Simulation summary

Q: What does DFT (r2SCAN) give for Rh3YSi2 (No. 191) (relaxed using the r2SCAN functional)?
A: The a-axis ρ₀λ figure of merit in the constant-mean-free-path approximation is 38.9 ×10⁻¹⁶ Ω m², the ρλ along the c axis at constant λ is 7.87 ×10⁻¹⁶ Ω m² and the ρλ (constant λ, from direction-averaged σ) is 16.8 ×10⁻¹⁶ Ω m².

Task: estimate the DFT-PBEsol result for wurtzite GaN with 33.3% Gd on the cation sublattice ((0001) epitaxial film, -2% biaxial strain, alloy modeled by one Ga32Gd16N48 SQS) (remark: the same calculation in HSE06 missed its lab check; 4f levels left out).
Answer: calculated E_g (counting any defect levels) 1.72 eV

Task: estimate the transition-state theory on r2SCAN+rVV10 result for the reaction [I]* + HfCp(NMe2)3 → NMe2* + [I]Hf(C5H5)(NMe2)2 (HfCp(NMe2)3 = (cyclopentadienyl)tris(dimethylamido)hafnium) at a full inhibitor layer of iodoethane (bound by EtI → C2H5* + I*; 1.7 per nm²), less one molecule per cell, on amorphous HfO2 with 6.7 OH per nm² (1.19 nm² cell, gas at 10 Pa) (remark: not checked against measurements; in the adsorbed product the ligand only bridges to the surface; one patch of a glass that a learned potential made; other bonds change too; with estimated vibrations).
Answer: log10(net TOF / s⁻¹) at 150 °C, without competing reactions -8.2, log10(net TOF / s⁻¹) at 250 °C, without competing reactions -7.1 and log10(net TOF / s⁻¹) at 350 °C, without competing reactions -6.5

Q: What does ωB97M-V//ωB97X-D3(BJ) give for S atom loss from gas-phase ZrS2⁻ to give ZrS⁻ (remark: not checked against measurements)?
A: The reaction energy for dissociation at 0 K is 5.77 eV.

Q: What does RPBE on rescaled r2SCAN geometries give for the V_Al–Ar complex in copper dialuminide (No. 140) (Ar next to 11 Al and 4 Cu, including the vacancy's formation, Ar taken from Ar gas, removed Al referred to the pure element) (remark: not checked against measurements)?
A: The dissolution energy neglecting zero-point vibrations is 4.84 eV and the solution energy with zero-point vibrational energy (ZPVE) evaluated at the r2SCAN level is 4.87 eV.

Q: What does r2SCAN+rVV10 give for BCl3 adsorbed on the clean TiN(100) surface (molecularly adsorbed at 0.86 per nm²) (remark: this method missed its lab check)?
A: The ΔE_ads (negative means binding) is -2.43 eV.

Q: What does ωB97M-V//PBE0-D3(BJ) give for the gas-phase reaction Rh(EtCp)(cod) + H2 → RhH(cod) + EtCpH (cod: 1,5-cyclooctadiene) (remark: not checked against measurements; the saddle lies below the separated products; oxidative addition wasn't searched)?
A: The ΔH^‡ at 298 K for one step, referenced to isolated reactants is 167.1 kJ/mol, the one-step Gibbs free energy barrier at 298 K and 1 bar relative to the separated reactants is 200 kJ/mol, the one-step Gibbs free energy barrier at 500 K and 1 bar relative to the separated reactants is 224 kJ/mol and the one-step Gibbs free energy barrier at 700 K and 1 bar relative to the separated reactants is 249 kJ/mol.

Task: estimate the r2SCAN on HSE06 geometries result for a vacancy of Si next to a vacancy of Si in diamond cubic Si (Fd-3m) (charge -1, spin 1/2, about Cs symmetry, nucleus: Si with 4 Si at 2.36 to 2.37 Å, 3.9 Å from the atom with the most spin, mean of 2 alike) (remark: the ground state is unsure; may not be the lowest state of this charge; may be spin-contaminated; not the lowest state that a search found; the isotropic part lacks core polarization).
Answer: isotropic hyperfine interaction with the ²⁹Si nucleus -23.5 MHz and b(²⁹Si) (A∥ = a + 2b) -3.43 MHz

Task: estimate the rev-vdW-DF2 result for CH2CHC adsorbed on Al-terminated Al3Ta(110).
Answer: total net Bader charge summed over the adsorbate atoms -2.31 e, Δφ on adsorption at 1.4 nm² per adsorbate 0.09 eV and largest harmonic frequency of the adsorbed species 3006 cm^-1

Task: estimate the rev-vdW-DF2//r2SCAN+rVV10 result for the reaction [C5H7O2]* + Ru(tmm)(CO)3 → [C5H7O2]Ru(tmm)(CO)2* + CO (Ru(tmm)(CO)3 = tricarbonyl(trimethylenemethane)ruthenium) at a full inhibitor layer of acetylacetone (enol) (bound by Hacac + OH* → C5H7O2* + H2O; 3.0 per nm²), less one molecule per cell, on hydroxylated monoclinic ZrO2(-111) with 4.5 bridging OH nm⁻² (1.33 nm² supercell) (remark: not checked against measurements; the reference layer relaxed to a lower form).
Answer: E(adsorbed products) − E(separated reactants) 1.44 eV and ΔE, separated reactants → separated products 1.29 eV

Q: What does ωB97X-D3(BJ) give for gaseous Ti(OiPr)2 (name: diisopropoxotitanium)?
A: The net atomic charge of titanium in the Hirshfeld scheme is 0.45 e, the Hirshfeld charge on each isopropoxo ligand is -0.23 e, the Hirshfeld spin population on the Ti atom is 1.95 and the Hirshfeld spin population on each isopropoxo ligand is 0.02.

Task: estimate the PBEsol on r2SCAN+rVV10 geometries result for a free-standing (210) film of 6 cation layers cut from brookite (Pbca) TiO2 (indexed on a 9.2 × 5.4 × 5.1 Å cell, bare) (remark: not checked against measurements).
Answer: surface energy γ (mean of both faces) 0.81 J m-2 and size of the vacuum-level shift from one face to the other 0.02 eV

Q: What does HSE06 ΔSCF on r2SCAN geometries give for the O atom (of those within 4 Å) whose 1s level changes most at an O vacancy (charge 0) in amorphous In-Zn oxide (In:Zn = 1:2) (remark: not checked against measurements; a learned potential made the glass; some sites may ionize in a larger cell; some sites aren't minima in HSE06; some sites include a lasting rearrangement of the glass)?
A: The O 1s BE shift vs. the defect-free film's O mean (average of 8 sites) is -0.14 eV, the minimum ΔE_B(O 1s) over 8 sites, referenced to the mean for O in the defect-free film is -0.74 eV, the O 1s core-level binding energy shift relative to the O average in the defect-free film (maximum over 8 sites) is 0.59 eV and the 1σ width of the O 1s core-level shift (CLS) distribution for 8 sites is 0.41 eV.

Task: estimate the rev-vdW-DF2 result for Ir-substituted Cu(111) (one host atom replaced in the top layer).
Answer: h_Ir above the clean-surface top atomic plane -0.02 Å, distance of Ir from the ideal lattice position 0.02 Å, minimum Ir–Cu interatomic distance 2.55 Å, AIM atomic charge q_Ir -0.55 e and maximum displacement of the host atoms 0.05 Å

Q: What does ωB97X-D3(BJ) give for the gas-phase addition MoO2Cl2 + HCHO → Mo(HCOO)(OH)Cl2?
A: The reaction entropy change ΔS at 298 K and a pressure of 1 bar is -140.2 J/(mol K) and the ΣZPE(products) − ΣZPE(reactants) is 10.9 kJ/mol.

Task: estimate the r2SCAN with semicore states result for a Zn atom (bonded to 4 O at 1.94 to 2.02 Å) (the highest in coupling of 3 such) in In-Zn-O in the amorphous phase (In:Zn at. ratio 1:3) (non-defective cell, melt-quench realization 4) (remark: such values missed their lab check; a learned potential made the glass).
Answer: zinc-67 quadrupolar coupling C_Q 23.0 MHz

Task: estimate the harmonic transition-state theory on r2SCAN+rVV10//rev-vdW-DF2 result for the reaction CCH2CH2CCCHCHC* → CCH2CH2C* + CCHCHC* on Ru(0001) (remark: the same calculation in rev-vdW-DF2 missed its lab check on barriers).
Answer: log10 of the forward rate constant in s⁻¹ at 200 °C 5.6, log10 of the forward rate constant in s⁻¹ at 300 °C 6.9, log10 of the forward rate constant in s⁻¹ at 400 °C 7.9 and log10 of the reverse rate constant in s⁻¹ at 300 °C, per site at unit coverages 1.9

Task: estimate the RPBE ΔSCF on r2SCAN+rVV10 geometries result for an N atom (bonded to H, C and Si, and to Si of the surface) of intact adsorbed SiH2(NHtBu)2 on bare CoSi2(111), ending in a Si-Co-Si trilayer (coverage 0.91 per nm²) (remark: its lab check passed, but had no case like this; at best metastable, as a reacted form is lower).
Answer: N 1s core-electron binding energy (CEBE) from E_F on a scale anchored to one measured line 399.15 eV

Q: What does RPBE//r2SCAN+rVV10 give for the reaction NH3(g) + H* → NH2* + H2(g) (exchange with a surface group; the two bonds swap partners) at a surface Si atom on 4H-SiC(0001) covered with H (0.98 nm² surface cell) (remark: not checked against measurements)?
A: The precursor-state adsorption energy before reaction (negative = bound) is 0.04 eV, the energy of reaction between isolated reactants and isolated products is -0.13 eV, the energy change from separated reactants to products still adsorbed on the surface is -0.13 eV and the desorption energy of the gas-phase product is 0.00 eV.

Q: What does CCSD(T)//PBE0-D3(BJ) give for the gas-phase reaction BiEt3 + NH3 → BiEt2(NH2) + C2H6 (remark: not checked against measurements; the barrier from the reactants' complex may be much higher)?
A: The ΔH^‡ at 298 K for one step, referenced to isolated reactants is 189.9 kJ/mol.

Task: estimate the r2SCAN-D4//ωB97X-D3(BJ) result for the gas-phase ion-pair process e⁻ + Ta(OH)2 → Ta(OH)⁺ + OH⁻ + e⁻ (remark: not checked against measurements; a ground state's spin is unsure).
Answer: reaction threshold energy from thermochemistry at 0 K 11.00 eV

Task: estimate the CCSD(T) with measured sublimation enthalpies and rev-vdW-DF2's formation energy of the solid result for the reaction TaBr5(g) + 9/2 SiH4(g) → TaSi2(s) + 5/2 SiBr2(g) + 9 H2(g).
Answer: reaction enthalpy at 298 K 1.47 eV

Q: What does DD-PBE0 on r2SCAN+rVV10 geometries give for rutile TiO2 ((111) film strained 25% of the way to the lattice of IrO2, space group C2/m) (remark: not checked against measurements; its symmetry isn't settled)?
A: The calculated E_g is 3.01 eV.

Task: estimate the r2SCAN with a full core hole result for an O atom (of a hydroxyl; neighbours Ga at 1.93 Å (which has 4 O), In at 2.23 Å (6 O); H at 0.980 Å; 0.98 Å from the defect) at interstitial H (charge +1; as a hydroxyl; nearest metals Ga at 2.5 Å, In at 2.7 Å, Ga at 2.9 Å, Ga at 3.2 Å and In at 3.2 Å) in In-Ga-O in the amorphous phase (In:Ga at. ratio 3:1) (1 eV broadening applied, energy calibrant: measured ZnO peak) (remark: such values missed their lab check; a learned potential made the glass).
Answer: E_onset (O K-edge, σ = 0.25 Mb) 533.84 eV, centroid energy of the O K-edge absorption spectrum between 528 and 548 eV 539.20 eV and O K-edge NEXAFS peak energy (sole peak) 536.6 eV

Q: What does DD-PBE0 on r2SCAN geometries give for an extra Bi atom in OSG (SiCOH) with a methyl group on every Si (lowest-energy site per supercell, averaged over supercells) (remark: not checked against measurements; the glass is a bond-switching model)?
A: The charge-state transition level (2+/+) referenced to the VBM is 2.69 eV, the charge-state transition level (+/0) referenced to the VBM is 4.38 eV and the charge-state transition level (0/-) referenced to the VBM is 6.95 eV.

Q: What does scalar-relativistic CCSD(T) give for an isolated pair of neutral Al and Rh atoms (lowest electronic state found, relative to the separate atoms) (remark: not checked against measurements)?
A: The interaction potential at an internuclear distance of 1.8 Å is -1.703 eV and the interaction potential at an internuclear distance of 2 Å is -2.956 eV.

Q: What does DFT (r2SCAN) give for a Ga atom (neighbours O at 1.81, 1.85, 1.90 and 1.92 Å; nearest metal Ga at 2.73 Å; 4.51 Å from the defect) at an O vacancy (charge +1; the missing O was bonded to 1 In and 2 Ga; nearest metals In at 1.7 Å, Ga at 2.0 Å, Ga at 2.0 Å, Ga at 3.6 Å and Ga at 3.8 Å) in amorphous In-Ga-Zn-O (In:Ga:Zn = 1:2:1) (remark: a learned potential made the glass; this form is never the stable one in HSE06)?
A: The s-projected atomic spin population (PAW sphere) is 0.002 electrons, the p-orbital spin population in the atom's PAW sphere is 0.002 electrons and the on-site d spin population (PAW sphere) is 0.001 electrons.

Task: estimate the r2SCAN+rVV10 result for Zn-Hf co-doped h-BN-like AlN (4.17% Zn, 4.17% Hf of cation sites), constrained to be planar (stress-free, Al44Zn2Hf2N48 SQS supercell, one configuration) (remark: the same calculation in HSE06 missed its lab check).
Answer: calculated E_g (counting any defect levels) 3.54 eV

Q: What does LAK on r2SCAN geometries give for a Ga atom (bonded to 4 O and 1 H; to 4 O without the defect; 1.72 Å from the defect) at interstitial H (charge -1; as H on metal; nearest metals Zn at 1.7 Å, Ga at 1.7 Å, Zn at 3.1 Å, Ga at 3.2 Å and Zn at 3.2 Å) in amorphous Ga-Zn oxide (Ga:Zn = 5:1) (remark: such values missed their lab check; a learned potential made the glass; usually not the lowest form at this charge; includes a lasting rearrangement of the glass)?
A: The ⁷¹Ga quadrupole coupling C_Q (eQV_zz/h) is -13.1 MHz.

Q: What does a mean-field microkinetic model on rev-vdW-DF2 (worse than guessing on published processes) give for thermal ALD of Ni2Si on Ni-terminated δ-Ni2Si(100) (axes b < a < c) from NiCl2, then SiH3Cl (doses: 10 Pa for 2 s then 100 Pa for 10 s, with 5 s purges) (remark: this model missed its lab check; growth from the precursor alone may be false; some by-products' volatility is assumed; saturation is unsure, as dense layers rebuild the surface; by-products leave only because the model's crowding weakens their binding; unlimited, CVD-like growth from an endless supply of gas, off the film's composition, with solid NiCl2 favoured; the amount may depend on the film's assumed reach; growth may be false, as a reactant would probably just condense)?
A: The net areal density of Ni atoms added per cycle at 200 °C is 35 atoms/nm² and the net areal density of Si atoms added per cycle at 200 °C is 70 atoms/nm².

Task: estimate the RPBE//rev-vdW-DF2 result for C2H6(ads) → 2 CH3(ads) on RuAl(100) with Al termination (remark: not checked against measurements).
Answer: reaction energy with each species adsorbed separately -0.23 eV

Task: estimate the hybrid DFT (HSE06) result for a copper atom occupying a gallium lattice site in β-gallia (No. 12) (Ga site with 6 O ligands, mean bond length 2.00 Å, net spin moment 2 μB when the charge is 0 and 1 μB when it is -1).
Answer: ΔQ (0/-1) 1.78 amu^½ Å and maximum displacement of any atom between the q = 0 and q = -1 geometries 0.18 Å